Computed values

Crystal & Symmetry & Theory & Result & expt. \\
\hline
CsCo$_2$F$_7$ & Pmc2$_1$, No. 26 & r²SCAN+U fit to orders & magnon bandwidth from energy mapping 70 meV; Weiss temperature θ from a fit to spin-configuration energies -563 K; magnon velocity from energy mapping 25.2 km/s; mean-field Néel temperature T_N from energy mapping 543 K & - \\
RbCrF6 & R-3 & r²SCAN+U fit to orders & magnon bandwidth from energy mapping 1 meV; Weiss temperature θ from a fit to spin-configuration energies 1 K; spin wave stiffness coefficient from exchange constants fitted to spin configurations 2 meV Å² & - \\
Rb$_2$Fe$_4$O$_7$ & P$\bar{3}$1m, No. 162 & r²SCAN+U fit to orders & magnon bandwidth from energy mapping 117 meV; Weiss temperature θ from a fit to spin-configuration energies -1091 K; magnon velocity from energy mapping 29.5 km/s; mean-field Néel temperature T_N from energy mapping 1019 K & - \\
NaV$_2$F$_6$ & P312, No. 149 & r²SCAN+U fit to orders & magnon bandwidth from energy mapping 67 meV; Weiss temperature θ from a fit to spin-configuration energies 112 K; spin wave stiffness coefficient from exchange constants fitted to spin configurations 20 meV Å² & - \\
CaVHO2 & P4/mmm & r²SCAN fit to orders & magnon bandwidth from energy mapping 173 meV; Weiss temperature θ from a fit to spin-configuration energies -668 K; magnon velocity from energy mapping 66.9 km/s & - \\
RbTl$_2$Cr$_3$Se$_6$ & C2/m, No. 12 & r²SCAN fit to orders & magnon bandwidth from energy mapping 83 meV; Weiss temperature θ from a fit to spin-configuration energies 320 K & - \\
Cs$_2$MnCl$_4$ & I4/mmm, No. 139 & r²SCAN+U+rVV10 fit to orders & magnon bandwidth from energy mapping 10 meV; Weiss temperature θ from a fit to spin-configuration energies -110 K; magnon velocity from energy mapping 5.7 km/s & Curie-Weiss temperature -140 K (α (low-temperature, K2NiF4 type), uncertainty 10 K) \\
Rb$_2$VF$_6$ & I4/mmm, No. 139 & r²SCAN+U fit to orders & magnon bandwidth from energy mapping 0.000 meV; Weiss temperature θ from a fit to spin-configuration energies 0.0 K; spin wave stiffness coefficient from exchange constants fitted to spin configurations 1 meV Å² & - \\